Simulation summary

Task: estimate the r²SCAN+rVV10 result for gold vanadium sulfide (AuV₂S₄) (space group Cm).
Answer: largest atomic moment 0.77 μB, magnetisation 0.00 T, size of the spin polarisation at Fermi level 0.00 % and lead of parallel spins over the best other order -23 meV per magnetic atom

Q: What does r²SCAN give for CoAs (space group Pnma)?
A: The largest atomic moment is 0.38 μB, the magnetisation is 0.15 T, the size of the spin polarisation at Fermi level is 48 % and the lead of parallel spins over the best other order is 11.1 meV per magnetic atom.

Task: estimate the r²SCAN result for ZrFe2Si2 (space group I4/mmm).
Answer: largest atomic moment 2.56 μB, magnetisation 0.00 T, size of the spin polarisation at Fermi level 0.00 % and lead of parallel spins over the best other order -14 meV per magnetic atom

Task: estimate the r²SCAN result for cobalt manganese germanide (Co₂MnGe) (space group Fm-3m).
Answer: largest atomic moment 3.17 μB, magnetisation 1.27 T, size of the spin polarisation at Fermi level 80 % and lead of parallel spins over the best other order 150 meV per magnetic atom
Experiment gives it an ordered moment of 3.6 μB (L21, for Mn) and a saturation magnetisation of 1.307 T (bulk).

Task: estimate the r²SCAN result for cesium vanadium oxide (Cs₂V₄O₉) (space group I-42d).
Answer: largest atomic moment 0.65 μB, magnetisation 0.00 T and lead of parallel spins over the best other order -11 meV per magnetic atom

Q: What does r²SCAN give for Cr₁₁Ru₄ intermetallic (space group P4₂/mnm)?
A: The largest atomic moment is 1.99 μB, the magnetisation is 0.00 T, the size of the spin polarisation at Fermi level is 0.00 % and the lead of parallel spins over the best other order is -37 meV per magnetic atom.

Q: What does r²SCAN+U give for titanium osmium niobium oxide (Ti₅OsNb₁₈O₃₆) (space group P3) (remark: the magnetic order is undecided)?
A: The largest atomic moment is 0.78 μB, the magnetisation is 0.03 T and the lead of parallel spins over the best other order is 0.0 meV per magnetic atom.

Q: What does r²SCAN+rVV10 give for La5Si2Bi2 (space group Cmce)?
A: The largest atomic moment is 0.46 μB, the magnetisation is 0.09 T and the size of the spin polarisation at Fermi level is 8 %.